rev-vdW-DF2 gives NbOBrI2 (C2/m) a reciprocal of the direction-averaged inverse hole effective mass of 1.185 mₑ.

PBEsol gives HfAg2SeO6 (Fm-3m) (lattice parameters set to Ag2HfTeO6 values) a reciprocal of the direction-averaged inverse hole effective mass of 2.231 mₑ.

AM05 gives VSc2PO8 (I-4m2) (P = 1.5 GPa) a reciprocal of the direction-averaged inverse hole effective mass of 4.164 mₑ.

mBEEF gives PbMgLi2S4 (I-4) a reciprocal of the direction-averaged inverse hole effective mass of 0.902 mₑ.

HSE06+D3(BJ) predicts that C20H12F2N4O4 (C2/c) (under biaxial strain of +1% in the (100) plane) (remark: doubtful) has a reciprocal of the direction-averaged inverse hole effective mass of 5.538 mₑ.

r2SCAN predicts that ordered CrBr3.5Cl0.5 (Cm) (remark: doubtful) has a reciprocal of the direction-averaged inverse hole effective mass of 1.256 mₑ.

r²SCAN+rVV10 gives AgK5O2Se (P4/mmm) (-1% uniaxial deformation along [001]) (remark: doubtful) a reciprocal of the direction-averaged inverse hole effective mass of 2.130 mₑ.

PBEsol predicts that Bi2Si3O9 (P63/m) (-1.2% uniaxial deformation along [1-100]) has a reciprocal of the direction-averaged inverse hole effective mass of 1.918 mₑ, an E_strain of 0.887 meV/atom and a uniaxial tensile stress (negative in compression) of -1.451 GPa.